{"formula": "amorphous Al2O3 with 7.2 OH per nm², carrying the product of MoF6 → MoF5* + F* (with one of the surface's O pulled off it and onto the Mo in the product's settled form, so that the unit has no bond to the surface)", "case": "reaction MoOF5* + H2 → MoHF5(OH)*, 1.11 nm² cell", "xc": "optB88-vdW//r2SCAN+rVV10", "remark": "not checked against measurements; one patch of a glass that a learned potential made; the precursor's own reaction is doubtful; the slab has a lower form", "activation barrier from the adsorbed state [eV]": 2.36, "transition-state level, with the zero of energy at the separated reactants [eV]": 2.25, "reaction energy from the separated reactants to the adsorbed products [eV]": 1.28}